Compound, Symmetry, System, Theory, Remark, Result
regular Si-Si bond near the Si4O5N2/Si(001) interface with an F atom added, -, "depth in a-Si4O5N2 = 0.1 Å, relative to interface 2", r2SCAN meta-GGA, one site in one model; a lower state of another sort isn't counted; its depth differs with its charge; not checked against measurements, "binding energy E_b referenced to an isolated F atom, positive for a bound state, with the defect charge unchanged at 0 3.97 eV; F detachment energy to a free atom (electron chemical potential at Si midgap, positive if bound) 3.97 eV"
clean β-Si3N4(0001) surface, -, "C atom (in C5MoO5; bonded to O and Mo, and to N of the surface; C-O 1.35 Å, C-Mo 2.46 Å, C-surface N 1.33 Å) of reacted Mo(CO)6 (split into C5MoO5 (on N and Si) and CO (on N and Si)), adsorbed at a surface density of 0.67 × 10¹⁴ per cm²", r²SCAN on r²SCAN+rVV10 geometries, "the surface is metastable, as it has a lower form; other products may be lower; less sure, as electrons probably drifted into a level that the hole pulls down", "atoms-in-molecules (AIM) charge on C with the core vacancy present and its charge counted 0.11 e; ΔN_Bader of the adsorbate (core-hole state minus ground state, overestimates charge transfer) 1.10"
bond-breaking step that turns adsorbed CH3NHCH into adsorbed CH3NHC plus hydrogen adatom on Co/Si-terminated CoSi2(110), -, -, optB88-vdW//rev-vdW-DF2, the same calculation in rev-vdW-DF2 missed its lab check, reaction barrier measured from the adsorbed reactant 0.94 eV
monoclinic HfO2, -, "Tc at the Hf position, charge +2, spin 1/2, about C1 symmetry, nucleus: Tc with 7 O at 1.82 to 2.27 Å, part of the defect and with the most spin", HSE06 hybrid DFT, "transition-metal guests' couplings missed their lab check; the orbital term is left out, and may be large", ⁹⁹Tc dipolar hyperfine constant b (A∥ = a + 2b) 137 MHz
CuAu-ordered GaAlAs2, P-4m2, "interstitial Ni, an ordered alloy", r²SCAN with HSE06 band edges, a lower state may be missing, "zero-phonon line (ZPL) for electron capture at q = +1 1.41 eV; d_FC (electron capture, initial charge state +1) 0.14 eV; average vibrational quantum for electron capture by a centre of charge +1 31 meV; lower-bound estimate of the Huang–Rhys parameter S for electron trapping in charge state +1 4.4; classical electron capture barrier for charge state +1 2.98 eV; emission FWHM at 300 K for electron capture in charge state +1 0.21 eV"
alpha-quartz SiO2, P3221, "Mg on Si's site next to P on Si's site, in its lowest form at each charge", DD-r²SCAN, the supercell may bias an open shell's anisotropy; not checked against measurements, minimum principal component of the elastic dipole tensor for q = 0 (positive = expansive) -1.2 eV; median of the three elastic dipole tensor eigenvalues for the defect with charge 0 (positive when the crystal tends to expand) 0.7 eV; largest principal value of the elastic dipole tensor in charge state 0 (positive for lattice expansion) 6.7 eV
"amorphous multicomponent oxide with In, Ga and Zn cations in a mole ratio of 1:4:1", -, "O atom (of a hydroxyl; neighbours Ga at 1.91 Å (which has 5 O), In at 2.22 Å (5 O), Ga at 2.30 Å (5 O); H at 1.022 Å; 1.02 Å from the defect) at interstitial H (charge +1; as a hydroxyl; nearest metals Ga at 2.3 Å, In at 2.5 Å, In at 2.5 Å, Ga at 2.6 Å and Ga at 2.8 Å), spectral broadening 1 eV, measured ZnO peak used as the energy calibration standard", LAK with a full core hole on r²SCAN geometries, not checked against measurements; a learned potential made the glass, "oxygen K-edge photoabsorption cross section at peak 1 of 2 0.77 Mb; O K-edge XANES peak height (absolute cross section, 2nd of 2 peaks) 1.86 Mb"
amorphous Ga2O3, -, "Ga atom (with a share of the trapped electrons; neighbours O at 1.81, 1.92 and 1.95 Å; nearest metal Ga at 2.45 Å; 4.79 Å from the defect) at interstitial H (charge -1; as a hydroxyl; nearest metals Ga at 2.4 Å, Ga at 2.5 Å, Ga at 2.7 Å, Ga at 2.9 Å and Ga at 3.2 Å)", r2SCAN meta-GGA, a learned potential made the glass; metals trap two of the electrons; includes a lasting rearrangement of the glass, additional s electron count in the atom's sphere compared with its defect-free value 0.07
"Sb_Si at the CoSi2(111) (Si-terminated)/TaN(0001) (WC-type, Ta-terminated) coincidence interface", -, "substitutional on Si (2.4 Å from the interface plane, one solute per 0.86 nm²), 7:12 commensurate cells, misorientation 10.9°, TaN strains -2.2% and -2.2%", r2SCAN meta-GGA, "not checked against measurements; an idealized interface, with no sites tried inside the TaN", energy change on moving the solute from a substitutional site in bulk CoSi2 to the segregation site -0.17 eV
single Co adatom on the Cu(111) surface whose outermost layer is one-quarter Zn, -, -, RPBE, the same calculation in r2SCAN+rVV10 missed its lab check on metal adatoms; the added element's arrangement is assumed, adsorption energy relative to the free atom (negative = bound) -2.380 eV
"cubic SrTiO3:W (Pm-3m) with W_Ti on 3.7% of Ti sites, 6.2×10²⁰ cm⁻³", -, "periodically repeated neutral dopants, lattice constants fixed at the undoped r2SCAN values, no SOC", LAK on r²SCAN geometries, not checked against measurements, penetration of the Fermi level into the conduction band of the impurity-free host with as many electrons in a uniform positive background 0.164 eV
AgScP2S6 monolayer isostructural with monolayer CuInP2S6, -, "polarization up, relaxed from polar initial positions", HSE06 on r²SCAN+rVV10 geometries, not checked against measurements; it has no polar well, computed bandgap energy 3.1 eV
extra Mn atom in porous OSG (SiCOH) with CH3:Si = 2:3, -, "total charge +2, E_F halfway between the band edges, sample mean over cells with the metal at each cell's lowest-energy site", DD-PBE0 on r²SCAN geometries, not checked against measurements; the glass is a bond-switching model, insertion energy relative to an isolated Mn atom -1.74 eV
the first intermediate in the aqueous cleavage of the Si-N bond of SiF3-NHCH3 (a cluster model of SiCN) by acid hydrolysis with H3O⁺, -, "3 further explicit waters, etchant at 1 mol/L, associative path; at this point: adduct", B3LYP-D4/C-PCM, -, Si–N_LG distance (LG: leaving group) 1.911 Å; d(Si–O) of the new bond 1.761 Å; angle between the newly formed bond and the leaving-group bond 176 °
zinc-blende ZnSe, F-43m, "As on Se's site, in its lowest form at each charge", r2SCAN meta-GGA, the spin is unsure; one charge would lose its carrier to a band; not checked against measurements, ε(+/0) − E_v -0.35 eV; pressure coefficient of the (+1/0) charge transition level with respect to the valence band edge -110 meV/GPa; ∂(E_CBM − ε(+1/0))/∂P 176 meV/GPa
a Si vacancy near the interface of nitrided SiO2 on the polar faces of 4H-SiC, -, "3.2 Å into the 4H-SiC from interface 1, the Si face, (0001), of 4H-SiC against nitrided SiO2, at a site bonded to 4 C", TASK, one site in one model; the defect moves or rebonds away from this site; its rebonding leaves an atom further out short of a bond; a broken-symmetry spin state; the same calculation in HSE06 missed its lab check, U_eff (q = +1) 0.86 eV; U_eff (q = 0) -0.50 eV
ordered Hf0.5Zr0.5O2, No. 7, "Si at the Hf position, spin-polarized, total moment 0 μB at charge state 0 and 1 μB at charge state -1, not the lowest-energy structure but a metastable one at charge state -1", r2SCAN meta-GGA, it has rearranged away from the named sites; the host also self-traps holes; such values missed their lab check, free-to-bound emission linewidth at 0 K (hole capture in charge state -1) 0.54 eV
[Sr(H2O)9]²⁺(aq) + C10H12N2O8⁴⁻(aq) ⇌ [Sr(C10H12N2O8)(H2O)3]²⁻(aq) + 6 H2O, -, "ligand, in any protonation state: ethylenediaminetetraacetate", ωB97M-V/C-PCM//B3LYP-D4 with no outer waters, the same calculation in ωB97M-V/SMD missed its lab check, log10 of the complex formation constant at 25 °C 32.7
Cl on O's site in amorphous In2O3, -, -, HISS, a learned potential made the glass; not checked against measurements; a lower hop is often missed; one hop doesn't show how mobile it is, "SD of the lowest hop barrier over sites, Cl hopping at charge +1 0.35 eV"
Si, -, "Si self-interstitial neighboring a Pt substitutional, net magnetization 1 μB (q = +1), 0 μB (q = 0)", HSE06 hybrid DFT, it has rearranged away from the named sites, ε(+/0) − E_v 0.03 eV; E_c − ε(+/0) 1.11 eV
GeTe, No. 160, "polar rhombohedral structure, in compression along [10-10], other stresses relaxed", r2SCAN meta-GGA, not checked against measurements; approximate; only a few wavevectors were tested, soft-phonon-limited theoretical strength (true stress) 4.70 GPa; compressive ε_eng at instability onset 8.5 %
"amorphous multicomponent oxide with In, Ga and Zn cations in a mole ratio of 1:1:2", -, "O atom (bonded to 2 Ga and 1 Zn; 1.67 Å from the defect) at interstitial H (charge -1; as a hydroxyl; nearest metals Zn at 2.4 Å, Zn at 2.5 Å, Zn at 2.5 Å, Ga at 2.5 Å and Zn at 2.9 Å)", r2SCAN meta-GGA, "not checked against measurements; a learned potential made the glass; it may ionize in a larger cell; metals trap two of the electrons, and in HSE06 such forms are almost never as stable as charge +1; without the cell's charged background, about 0.2 eV higher per unit of positive charge; with the core hole its sign may differ", "O 1s binding energy shift without final-state effects, relative to the O average in the defect-free film 0.61 eV; change in the atom's initial-state O 1s binding energy on introducing the defect 0.47 eV"
gas-phase reaction HfCp2Cl2 + Si(OSiH3)3 → HfCp2Cl + SiCl(OSiH3)3, -, "second reactant: a molecular model of an E′ centre, which is a threefold Si with an unpaired electron; surface modeled: silica", ωB97M-V//ωB97X-D3(BJ), -, Eckart tunneling correction factor for the highest transition state at 100 °C 1.1; Eckart tunneling correction factor for the highest transition state at 200 °C 1.1; Eckart tunneling correction factor for the highest transition state at 300 °C 1; Eckart tunneling correction factor for the highest transition state at 400 °C 1
free-standing (110) film of zinc blende ZnO (F-43m) that is 10 cation layers thick, -, "3 HF adsorbed per side per 58 Å², (2×2) surface unit cell, indices of the 4.5 × 4.5 × 4.5 Å bulk cell", LDA on r²SCAN+rVV10 geometries, not checked against measurements; sensitive to the arrangement of H, absolute vacuum-level difference between the two surfaces 0.00 eV
one H2O molecule on free-standing monolayer h-BN with a pyrene-shaped 16-atom pore (four fused rings) whose 10 edge atoms are each terminated by one H, -, "two-sided asymmetry of the relaxed defect, with one side defined as upper", HSE06-D3(BJ) on r²SCAN+rVV10 geometries, r2SCAN+rVV10 missed its lab check on the few such cases measured, "ΔE_ads for physisorption on the top side, negative when bound -0.320 eV"
H-covered InN(000-1) surface, -, "reaction Ga(CH3)3(g) + H* → Ga(CH3)2* + CH4(g) (exchange with a surface group; the molecule's C atom bonds to the surface group's H atom, and the rest of the molecule stays on the surface) at a surface N atom, θ(H) = 3/4, in-plane cell area 1.30 nm²", transition-state theory on RPBE//r²SCAN+rVV10, not checked against measurements, "log10 r (r in s⁻¹ per free site), from the gas phase at 1 Torr and 400 °C -7.2; log10 r (r in s⁻¹ per free site), from the gas phase at 1 Torr and 550 °C -5.8; log10 r (r in s⁻¹ per free site), from the gas phase at 1 Torr and 700 °C -4.9; base-10 logarithm of the rate constant (s⁻¹) at 400 °C, with the adsorbed state as the initial state 3.7; base-10 logarithm of the rate constant (s⁻¹) at 550 °C, with the adsorbed state as the initial state 5.5; base-10 logarithm of the rate constant (s⁻¹) at 700 °C, with the adsorbed state as the initial state 6.8"
polar orthorhombic ZrO2 (space group Pca2_1) with 3.12% of the cations replaced by Sr and 6.25% by Ta, -, "no applied stress, one quasirandom Zr29Ta2SrO64 supercell, single-domain homogeneous reversal, Pbcm-mediated, O crossing from one side of the cation planes to the other", r²SCAN+rVV10, this method missed its lab check; real films switch at far lower fields, "intrinsic coercive field for forward switching, from the steepest slope of the energy path 14.3 MV/cm; backward-switching intrinsic E_c, from the steepest gradient of the energy–polarization path 14.6 MV/cm"
near-interface V_N in a pseudomorphic Al0.5Ga0.5N/GaN(0001) heterostructure, -, "3.6 Å into GaN from interface 2, N-polarity (000-1) face of GaN touching Al0.5Ga0.5N, 4 bonds to Ga", HSE06 hybrid DFT, one site in one model; shallow levels aren't counted, equilibrium charge state with E_F = E_VBM of GaN 3 e; stable charge q at the GaN conduction-band edge Fermi level position -1 e
sinoite (Si2N2O), -, "Cr interstitial, most stable configuration on the diffusion path", r2SCAN meta-GGA, a rival form or path lies close; not checked against measurements, "relaxation volume for q = +2, E_F at the VBM -8.0 Å3; V_rel (q = +2, E_F = CBM) 13.3 Å3"
"freestanding ZrO2 membrane with (101) faces and 6 cation layers, derived from the tetragonal P42/nmc polymorph", -, "indexing cell 3.6 × 3.6 × 5.2 Å, 1×2 surface supercell, bare faces, 2 Al-for-Zr and 1 O vacancy per 91 Å² cell, centrally placed dopants", one-shot HSE06 on r²SCAN+rVV10 orbitals and geometries, not checked against measurements, ΔE_sol vs. corundum and monoclinic ZrO2 0.893 eV per Al
"intermediate 2 for water attack cleaving the Ge–O bond of Ge(OH)3–OGe(OH)3, a cluster model of GeO2, in aqueous solution", -, "6 further explicit waters, in pure water, associative path; at this point: adduct", ωB97M-V/SMD//B3LYP-D4, -, Wiberg bond index of the Ge–O bond to the leaving group 0.50; intrinsic atomic orbital (IAO) charge on the Ge center 1.72 e; IAO atomic charge on the departing O atom -0.92 e
otherwise clean (110)-oriented GaAs surface, -, "reaction CH3* + H* → CH4(g) (recombinative desorption) at two top atoms that face each other across a trough (Ga-CH3 and As-H), 1.35 nm² supercell", RPBE//r²SCAN+rVV10, not checked against measurements, reaction energy to the separated products -1.08 eV; surface reaction energy excluding product desorption -0.94 eV; product desorption energy -0.15 eV